Computed values

Crystal  Symmetry  System  Theory  Remark  Result  lab value
MgN<sub>5</sub>Zr<sub>4</sub>  I4/m  -  DFT (r2SCAN)  -  lattice parameter a 7.197 Å; c-axis lattice parameter 4.539 Å  -
chalcopyrite As<sub>2</sub>CdGe  -  -  DFT (r2SCAN)  -  lattice parameter a 5.981 Å; c-axis lattice parameter 11.30 Å  a = 5.943, c = 11.217 Å (chalcopyrite, 298 K)
BeO  Pm-3n  F<sub>O</sub>, 1 in 24  DFT (r2SCAN)  -  lattice parameter a 4.663 Å; ⟨d<sub>NN</sub>⟩ (dopant site, 4-fold coordination) 1.816 Å; ΔV/V (per-atom volumes) 1.361 %  -
AlLiO<sub>6</sub>Si<sub>2</sub>  C222  F<sub>O</sub> (3-fold site), 1 in 18  DFT (r2SCAN)  -  lattice parameter a 5.279 Å; b 9.095 Å; c-axis lattice parameter 5.460 Å; ⟨d<sub>NN</sub>⟩ (dopant site, 3-fold coordination) 1.962 Å; ΔV/V (per-atom volumes) 0.771 %  -
C<sub>3</sub>Ga<sub>2</sub>Hf<sub>5</sub>  C2/m  P<sub>C</sub> (site 2 of 2), 1 in 9  DFT (r2SCAN)  -  lattice parameter a 5.762 Å; b 3.327 Å; c-axis lattice parameter 16.65 Å; ⟨d<sub>NN</sub>⟩ (dopant site, 6-fold coordination) 2.456 Å; ΔV/V (per-atom volumes) 2.310 %  -
chalcopyrite ZnSiP2  I-42d  Sc substituting for Zn, 1 in 8  DFT (r2SCAN)  -  lattice parameter a 5.430 Å; c-axis lattice parameter 10.43 Å; ⟨d<sub>NN</sub>⟩ (dopant site, 4-fold coordination) 2.514 Å; ΔV/V (per-atom volumes) 1.853 %  -
Ga<sub>4</sub>NP<sub>2</sub>Sb  Fmm2  -  hybrid DFT (HSE06)  doubtful: the cell may not be fully relaxed  lattice parameter a 7.665 Å; b 7.668 Å; c-axis lattice parameter 10.50 Å; crystal density 5.129 g/cc; mean distance to the closest neighbouring atom 2.170 Å; average bond length from P to its 4 closest atoms 2.382 Å  -
NO<sub>2</sub>SrTa  Pm  -  DFT (r2SCAN)  -  lattice parameter a 5.777 Å; b 3.986 Å; c-axis lattice parameter 9.089 Å  -
In5SnSb3Te  P1  -  DFT (PBEsol)  -  lattice parameter a 6.550 Å; b 8.018 Å; c-axis lattice parameter 8.022 Å  -
CN<sub>5</sub>Ti<sub>6</sub>  P-3m1  B<sub>N</sub> (site 3 of 3), 1 in 20  DFT (r2SCAN)  -  lattice parameter a 3.011 Å; c-axis lattice parameter 14.75 Å; ⟨d<sub>NN</sub>⟩ (dopant site, 6-fold coordination) 2.134 Å; ΔV/V (per-atom volumes) 0.716 %  -
Ga<sub>4</sub>HgSb<sub>4</sub>Te  R3m  -  hybrid DFT (HSE06)  -  lattice parameter a 4.382 Å; c-axis lattice parameter 54.25 Å; crystal density 6.041 g/cc; mean distance to the closest neighbouring atom 2.667 Å; smallest interatomic separation 2.636 Å  -
SbSeTe  C2/m  C<sub>Sb</sub>, 1 in 12  DFT (r2SCAN)  -  lattice parameter a 14.47 Å; b 4.180 Å; c-axis lattice parameter 6.880 Å; ⟨d<sub>NN</sub>⟩ (dopant site, 6-fold coordination) 2.906 Å; ΔV/V (per-atom volumes) -1.021 %  -
RuTaTiW  P4mm  -  DFT (r2SCAN)  -  lattice parameter a 3.148 Å; c-axis lattice parameter 6.348 Å  -
M-type LuO<sub>4</sub>Ta  C2/c  Cd<sub>Ta</sub>, 25% Cd  DFT (r2SCAN)  -  lattice parameter a 6.967 Å; b 10.86 Å; c-axis lattice parameter 5.138 Å; ⟨d<sub>NN</sub>⟩ (dopant site, 4-fold coordination) 2.153 Å; ΔV/V (per-atom volumes) 2.559 %  -
Al<sub>4</sub>NiPtRu<sub>2</sub>  P4/mmm  Li<sub>Ni</sub>, 1 in 4  DFT (r2SCAN)  -  lattice parameter a 3.026 Å; c-axis lattice parameter 11.59 Å; ⟨d<sub>NN</sub>⟩ (dopant site, 14-fold coordination) 2.760 Å; ΔV/V (per-atom volumes) 0.933 %  -
Mo<sub>3</sub>NbSe<sub>8</sub>  P-6m2  P<sub>Se</sub> (site 2 of 4), 1 in 24  r2SCAN+D3(BJ)  -  lattice parameter a 3.343 Å; c-axis lattice parameter 25.65 Å; ⟨d<sub>NN</sub>⟩ (dopant site, 3-fold coordination) 2.398 Å; ΔV/V (per-atom volumes) -0.700 %  -
FeCo4Pd3Pt3Cu  Pm  -  DFT (r2SCAN)  doubtful: the k-mesh, or the interpolation on it, may be too coarse  lattice parameter a 5.456 Å; b 2.720 Å  -
AsGa<sub>7</sub>P<sub>4</sub>Sb<sub>2</sub>  Cm  -  DFT (r2SCAN)  -  lattice parameter a 17.43 Å; b 4.013 Å; c-axis lattice parameter 9.839 Å  -
S<sub>4</sub>Te<sub>3</sub>Zn<sub>7</sub>  R3m  Cd<sub>Zn</sub> (site 7 of 7), 1 in 21  DFT (r2SCAN)  -  lattice parameter a 4.049 Å; c-axis lattice parameter 69.58 Å; ⟨d<sub>NN</sub>⟩ (dopant site, 4-fold coordination) 2.733 Å; ΔV/V (per-atom volumes) 1.117 %  -
Mo<sub>2</sub>Si<sub>4</sub>TaTi  Pmm2  W<sub>Mo</sub> (next to 2 Mo, 6 Si and 4 Ta), 1 in 8  DFT (r2SCAN)  -  lattice parameter a 3.112 Å; b 7.947 Å; c-axis lattice parameter 4.804 Å; ⟨d<sub>NN</sub>⟩ (dopant site, 12-fold coordination) 2.779 Å; ΔV/V (per-atom volumes) 0.033 %  -
Cr<sub>5</sub>V<sub>3</sub>  P4/mmm  -  DFT (r2SCAN)  -  lattice parameter a 2.873 Å; c-axis lattice parameter 11.56 Å  -
Au<sub>4</sub>Y  C2/m  -  DFT (r2SCAN)  -  lattice parameter a 9.540 Å; b 4.206 Å; c-axis lattice parameter 6.745 Å; crystal density 15.21 g/cc; mean distance to the closest neighbouring atom 2.980 Å; lattice angle β of the conventional cell 135.0 degrees  -
L12 GeNi<sub>3</sub>  -  Re<sub>Ni</sub>, 1 in 24  DFT (r2SCAN)  -  lattice parameter a 3.553 Å; ⟨d<sub>NN</sub>⟩ (dopant site, 12-fold coordination) 2.555 Å; ΔV/V (per-atom volumes) 1.783 %  -
O<sub>10</sub>Sr<sub>4</sub>Ti<sub>3</sub>  I4/mmm  In<sub>Sr</sub> (9-fold site), 12.5% In  DFT (r2SCAN)  -  lattice parameter a 3.895 Å; c-axis lattice parameter 28.04 Å; ΔV/V (per-atom volumes) -0.884 %  -